DFT results

gaseous SnCl3(NHEt); PBE0-D3(BJ); dipole moment 3.12 D; HOMO energy -7.69 eV; calculated HOMO-LUMO gap 5.40 eV; zero-point energy 226.4 kJ/mol; standard entropy at 298 K 444 J/(mol K); harmonic wavenumber of the strongest infrared band 388 cm-1
gaseous V(NH2), name: amidovanadium; ωB97M-V without VV10//ωB97X-D3(BJ); dipole moment 1.09 D